Compound; Space group; Theory; Formation enthalpy [eV/atom]
RePmCaN4; P21/m; r²SCAN; -1.0
AuLaBaSe3; Cmcm; r2SCAN+rVV10; -1.8
KNa3Th2Te6; C2/m; r2SCAN+rVV10; -1.3
In3Ni2Ba; Cmcm; r²SCAN; -0.3
LiIrSn4; I4/mcm; r²SCAN; -0.3
Ag2TeO4 (silver tellurate); C2/c; r²SCAN; -0.7
Y2SnBi; Cmcm; r2SCAN+rVV10; -1.0
CaYbBr4; C2/m; r2SCAN+rVV10; -2.2